We ran DFT-HSE06 on Ga2N4ScY (space group Pmm2) and found that its ρ_calc is 4.989 g/cm3, its mean nearest-neighbor separation is 2.036 Å, its a-axis length is 3.393 Å, its unit-cell parameter b is 6.812 Å, its c lattice constant is 4.743 Å and its average distance from the Y site to its 4 nearest neighbors is 2.215 Å.

We ran DFT-PBEsol on CdCuMn2 (space group F-43m) and found that its ρ_calc is 8.368 g/cm3, its mean nearest-neighbor separation is 2.641 Å, its a-axis length is 6.099 Å and its average distance from the Cd site to its 8 nearest neighbors is 2.641 Å.

When CoCuS2 (space group P63/mmc) is calculated with DFT-r2SCAN, the ρ_calc is 4.829 g/cm3, the mean nearest-neighbor separation is 2.169 Å, the a-axis length is 3.354 Å, the c lattice constant is 13.17 Å and the average distance from the Cu site to its 2 nearest neighbors is 2.141 Å.

When Co3Ni3PtRu (space group Fmmm) is calculated with DFT-r2SCAN, the ρ_calc is 11.31 g/cm3, the mean nearest-neighbor separation is 2.535 Å, the a-axis length is 7.102 Å, the unit-cell parameter b is 7.364 Å, the c lattice constant is 14.57 Å and the average distance from the Ru site to its 12 nearest neighbors is 2.563 Å.

When SrCaO2 (space group P-3m1) is calculated with DFT-HSE06, the ρ_calc is 4.335 g/cm3, the mean nearest-neighbor separation is 2.476 Å, the a-axis length is 3.427 Å, the c lattice constant is 12.03 Å and the average distance from the Ca site to its 6 nearest neighbors is 2.448 Å.

When Sc3Au2Si4 (space group C2/m) is calculated with DFT-r2SCAN, the ρ_calc is 6.783 g/cm3, the mean nearest-neighbor separation is 2.516 Å, the a-axis length is 10.13 Å, the unit-cell parameter b is 4.123 Å, the c lattice constant is 7.963 Å and the β (conventional cell) is 109.3 deg.

When Ga2MgSrZn2 (space group P-3m1) is calculated with DFT-r2SCAN, the ρ_calc is 5.127 g/cm3, the mean nearest-neighbor separation is 2.721 Å, the a-axis length is 4.365 Å, the c lattice constant is 7.500 Å and the average distance from the Zn site to its 7 nearest neighbors is 2.752 Å.

When Fe2GeMnSi (space group Pmm2) is calculated with DFT-r2SCAN, the ρ_calc is 6.665 g/cm3, the mean nearest-neighbor separation is 2.406 Å, the a-axis length is 3.977 Å, the unit-cell parameter b is 10.21 Å and the c lattice constant is 6.559 Å.

We ran DFT-PBEsol on GaInLiNaS4 (space group C2) and found that its ρ_calc is 3.051 g/cm3, its mean nearest-neighbor separation is 2.368 Å, its a-axis length is 8.351 Å, its unit-cell parameter b is 10.86 Å, its c lattice constant is 13.03 Å and its β (conventional cell) is 108.7 deg.

We ran r²SCAN+D3(BJ) on C2N2O3 (space group Pnma) and found that its ρ_calc is 1.720 g/cm3, its mean nearest-neighbor separation is 1.242 Å, its a-axis length is 7.187 Å, its unit-cell parameter b is 12.19 Å, its c lattice constant is 4.409 Å and its O-site bond distance averaged over the first neighbor shell is 1.384 Å.

We ran DFT-r2SCAN on As4Ga3In3Sb2 (space group P3m1) and found that its ρ_calc is 5.464 g/cm3, its mean nearest-neighbor separation is 2.570 Å, its a-axis length is 4.270 Å, its c lattice constant is 21.11 Å and its average distance from the In site to its 4 nearest neighbors is 2.700 Å.

When AsLaSeSr (space group C2) is calculated with DFT-HSE06, the ρ_calc is 5.205 g/cm3, the mean nearest-neighbor separation is 3.065 Å, the a-axis length is 15.28 Å, the unit-cell parameter b is 8.813 Å, the c lattice constant is 8.822 Å and the β (conventional cell) is 125.2 deg.

We ran DFT-r2SCAN on Cd4HfGeO8 (space group C2/m) and found that its ρ_calc is 7.286 g/cm3, its mean nearest-neighbor separation is 2.033 Å, its a-axis length is 11.29 Å, its unit-cell parameter b is 6.356 Å, its c lattice constant is 6.280 Å and its β (conventional cell) is 123.0 deg.

We ran DFT-r2SCAN on B2In2N5Sc (space group Cm) and found that its ρ_calc is 5.669 g/cm3, its mean nearest-neighbor separation is 1.787 Å, its a-axis length is 9.855 Å, its unit-cell parameter b is 3.091 Å, its c lattice constant is 7.746 Å and its β (conventional cell) is 114.6 deg.

When Np2Rh2Al (space group P4/mbm) is calculated with DFT-PBEsol, the ρ_calc is 12.48 g/cm3, the mean nearest-neighbor separation is 2.675 Å, the a-axis length is 7.050 Å, the c lattice constant is 3.784 Å and the average distance from the Al site to its 4 nearest neighbors is 2.662 Å.

We ran DFT-r2SCAN on InB2Sb3 (space group Imm2) and found that its ρ_calc is 6.077 g/cm3, its mean nearest-neighbor separation is 2.378 Å, its a-axis length is 3.948 Å, its unit-cell parameter b is 12.02 Å, its c lattice constant is 5.781 Å and its average distance from the B site to its 4 nearest neighbors is 2.332 Å.